First-principles data

Al6 Cu3 Ni1 (space group P3m1, trigonal) by r2SCAN meta-GGA => shear modulus 76.6 GPa, Young's modulus 191 GPa, Poisson's ratio ν 0.25, crystallographic density D_x 4.79 g/cm^3, bulk modulus B 125 GPa, universal anisotropy index A^U 0.38
LaRuIrP2 (space group P4/nmm) by r2SCAN meta-GGA => shear modulus 90.4 GPa, Young's modulus 231 GPa, Poisson's ratio ν 0.28, crystallographic density D_x 9.66 g/cm^3, bulk modulus B 171 GPa, universal anisotropy index A^U 0.04
Ca5 Se1 Te4 (space group Immm, orthorhombic) by r²SCAN+rVV10 => shear modulus 28.9 GPa, Young's modulus 70.9 GPa, Poisson's ratio ν 0.23, crystallographic density D_x 4.27 g/cm^3, bulk modulus B 43.4 GPa, universal anisotropy index A^U 0.52
B2 Cr1 Zr1 (space group Amm2, orthorhombic) by r2SCAN meta-GGA => shear modulus 159 GPa, Young's modulus 384 GPa, Poisson's ratio ν 0.21, crystallographic density D_x 6.31 g/cm^3, bulk modulus B 218 GPa, universal anisotropy index A^U 0.31
Ca1 Ge2 O6 Zn1 (space group C2/c, monoclinic) by r2SCAN meta-GGA => shear modulus 41.0 GPa, Young's modulus 105 GPa, Poisson's ratio ν 0.28, crystallographic density D_x 4.32 g/cm^3, bulk modulus B 77.2 GPa, universal anisotropy index A^U 1.0
Mo1 Zr1 (space group Imma, orthorhombic) by r2SCAN meta-GGA => shear modulus 48.8 GPa, Young's modulus 132 GPa, Poisson's ratio ν 0.35, crystallographic density D_x 8.24 g/cm^3, bulk modulus B 146 GPa, universal anisotropy index A^U 2.4
P3 Sc8 Se1 Te4 (space group R-3m, rhombohedral) by r2SCAN meta-GGA => shear modulus 54.3 GPa, Young's modulus 133 GPa, Poisson's ratio ν 0.23, crystallographic density D_x 4.88 g/cm^3, bulk modulus B 81.0 GPa, universal anisotropy index A^U 0.38
Ca1 F5 Sc1 (space group C2/c, monoclinic) by r2SCAN meta-GGA => shear modulus 31.3 GPa, Young's modulus 82.2 GPa, Poisson's ratio ν 0.32, crystallographic density D_x 2.77 g/cm^3, bulk modulus B 73.5 GPa, universal anisotropy index A^U 5.3
alpha-BaZn2As2 (space group Pnma, orthorhombic) by r2SCAN meta-GGA => shear modulus 34.6 GPa, Young's modulus 86.9 GPa, Poisson's ratio ν 0.26, crystallographic density D_x 5.99 g/cm^3, bulk modulus B 58.8 GPa, universal anisotropy index A^U 0.14
Al3 Cu12 Zn1 (space group P4/mmm, tetragonal) by r2SCAN meta-GGA => shear modulus 46.3 GPa, Young's modulus 126 GPa, Poisson's ratio ν 0.36, crystallographic density D_x 7.84 g/cm^3, bulk modulus B 150 GPa, universal anisotropy index A^U 5.8
Al2 Ba1 Bi2 O7 (space group R32, rhombohedral) by r2SCAN meta-GGA => shear modulus 20.9 GPa, Young's modulus 55.9 GPa, Poisson's ratio ν 0.34, crystallographic density D_x 5.63 g/cm^3, bulk modulus B 55.6 GPa, universal anisotropy index A^U 0.81
Ba2LaBiO6 (space group P21/c) by r2SCAN meta-GGA => shear modulus 48.2 GPa, Young's modulus 127 GPa, Poisson's ratio ν 0.32, crystallographic density D_x 7.00 g/cm^3, bulk modulus B 115 GPa, universal anisotropy index A^U 0.27
Ag1 Rh5 Zn6 (space group Immm, orthorhombic) by r2SCAN meta-GGA => shear modulus 73.7 GPa, Young's modulus 195 GPa, Poisson's ratio ν 0.32, crystallographic density D_x 10.3 g/cm^3, bulk modulus B 179 GPa, universal anisotropy index A^U 0.81
KZn(BH4)3 (space group R3) by r2SCAN meta-GGA => shear modulus 2.0 GPa, Young's modulus 5.5 GPa, Poisson's ratio ν 0.38, crystallographic density D_x 1.27 g/cm^3, bulk modulus B 7.7 GPa, universal anisotropy index A^U 10
Al4 Ni1 Ru1 Y2 (space group Amm2, orthorhombic) by r2SCAN meta-GGA => shear modulus 51.0 GPa, Young's modulus 130 GPa, Poisson's ratio ν 0.27, crystallographic density D_x 5.05 g/cm^3, bulk modulus B 91.3 GPa, universal anisotropy index A^U 0.77
Cs2Li2TiO4 (space group P-1) by r2SCAN meta-GGA => shear modulus 18.9 GPa, Young's modulus 49.1 GPa, Poisson's ratio ν 0.30, crystallographic density D_x 4.24 g/cm^3, bulk modulus B 37.6 GPa, universal anisotropy index A^U 2.0
Rb4Ge3B6O17 (space group Cc) by r2SCAN meta-GGA => shear modulus 29.1 GPa, Young's modulus 71.3 GPa, Poisson's ratio ν 0.22, crystallographic density D_x 3.66 g/cm^3, bulk modulus B 42.6 GPa, universal anisotropy index A^U 0.61
Ti5Si2C3 (space group R-3m) by r2SCAN meta-GGA => shear modulus 142 GPa, Young's modulus 339 GPa, Poisson's ratio ν 0.19, crystallographic density D_x 4.46 g/cm^3, bulk modulus B 185 GPa, universal anisotropy index A^U 0.04
Ca1 Cu1 O7 V2 (space group P2/c, monoclinic) by r2SCAN meta-GGA => shear modulus 29.8 GPa, Young's modulus 79.7 GPa, Poisson's ratio ν 0.34, crystallographic density D_x 3.49 g/cm^3, bulk modulus B 76.6 GPa, universal anisotropy index A^U 2.1
Fr1 I3 Mg1 (space group P63/mmc, hexagonal) by r²SCAN+rVV10 => shear modulus 6.4 GPa, Young's modulus 16.8 GPa, Poisson's ratio ν 0.32, crystallographic density D_x 5.12 g/cm^3, bulk modulus B 15.2 GPa, universal anisotropy index A^U 3.6
Ti6WSn (space group Amm2) by r2SCAN meta-GGA => shear modulus 47.7 GPa, Young's modulus 127 GPa, Poisson's ratio ν 0.33, crystallographic density D_x 7.07 g/cm^3, bulk modulus B 127 GPa, universal anisotropy index A^U 1.3
Ga2 Ni6 Sc3 (space group Im-3m, cubic) by r2SCAN meta-GGA => shear modulus 71.3 GPa, Young's modulus 179 GPa, Poisson's ratio ν 0.26, crystallographic density D_x 6.68 g/cm^3, bulk modulus B 124 GPa, universal anisotropy index A^U 0.40
Pd1 Sn1 Tb1 (space group Pnma, orthorhombic) by r2SCAN meta-GGA => shear modulus 41.0 GPa, Young's modulus 108 GPa, Poisson's ratio ν 0.32, crystallographic density D_x 9.62 g/cm^3, bulk modulus B 99.2 GPa, universal anisotropy index A^U 0.28
Bi1 Fe1 Mn1 O6 Sr1 (space group R3, rhombohedral) by r²SCAN+U => shear modulus 83.1 GPa, Young's modulus 212 GPa, Poisson's ratio ν 0.27, crystallographic density D_x 7.15 g/cm^3, bulk modulus B 154 GPa, universal anisotropy index A^U 0.21
Ge4 In1 Ni2 Y4 (space group C2/m, monoclinic) by r2SCAN meta-GGA => shear modulus 61.2 GPa, Young's modulus 151 GPa, Poisson's ratio ν 0.23, crystallographic density D_x 6.69 g/cm^3, bulk modulus B 94.6 GPa, universal anisotropy index A^U 0.27
Eu4 H14 Mg3 (space group P-62m, hexagonal) by r2SCAN meta-GGA => shear modulus 31.6 GPa, Young's modulus 77.3 GPa, Poisson's ratio ν 0.22, crystallographic density D_x 4.63 g/cm^3, bulk modulus B 46.3 GPa, universal anisotropy index A^U 0.20
Mo3 Nb1 Ta2 (space group P4/mmm, tetragonal) by r2SCAN meta-GGA => shear modulus 79.3 GPa, Young's modulus 214 GPa, Poisson's ratio ν 0.35, crystallographic density D_x 12.3 g/cm^3, bulk modulus B 237 GPa, universal anisotropy index A^U 0.62
Al1 Ga2 La1 Zn1 (space group I-4m2, tetragonal) by r2SCAN meta-GGA => shear modulus 46.0 GPa, Young's modulus 115 GPa, Poisson's ratio ν 0.26, crystallographic density D_x 6.20 g/cm^3, bulk modulus B 78.9 GPa, universal anisotropy index A^U 0.08
Ir1 Pd3 Sc2 Si4 (space group P-4m2, tetragonal) by r2SCAN meta-GGA => shear modulus 52.4 GPa, Young's modulus 142 GPa, Poisson's ratio ν 0.36, crystallographic density D_x 7.44 g/cm^3, bulk modulus B 164 GPa, universal anisotropy index A^U 0.54
Ba4ScRu3O12 (space group R-3m) by r2SCAN meta-GGA => shear modulus 47.6 GPa, Young's modulus 127 GPa, Poisson's ratio ν 0.33, crystallographic density D_x 6.50 g/cm^3, bulk modulus B 124 GPa, universal anisotropy index A^U 0.81
O7 Ru1 Sm3 (space group Amm2, orthorhombic) by r2SCAN meta-GGA => shear modulus 69.3 GPa, Young's modulus 176 GPa, Poisson's ratio ν 0.27, crystallographic density D_x 7.43 g/cm^3, bulk modulus B 109 GPa, universal anisotropy index A^U 1.1
Fe2 Ga3 Mn4 (space group P-3m1, trigonal) by r2SCAN meta-GGA => shear modulus 45.3 GPa, Young's modulus 118 GPa, Poisson's ratio ν 0.30, crystallographic density D_x 7.34 g/cm^3, bulk modulus B 96.3 GPa, universal anisotropy index A^U 7.7